| crystal | symmetry | functional | net magnetic moment [μB/atom] |
|---|---|---|---|
| TaNb6Al | Pmm2, orthorhombic | DFT-r2SCAN | 0.00 |
| NaMgScTeSe2 | R3m, rhombohedral | DFT-r2SCAN | 0.00 |